- Ba₄Nb₁.₇₅Ta₀.₂₅O₉ (No. 176), randomly mixed alloy: r2SCAN mean nearest neighbour distances (Nb–O) 2.03 Å, mean nearest neighbour distances (Ta–O) 2.02 Å